* Cs2PbB6O12 (#148): r2SCAN+rVV10 energy relative to the most stable decomposition products 24 meV atom⁻¹
* Ba2PdO3 (#71): r²SCAN formation enthalpy -2.20 eV per atom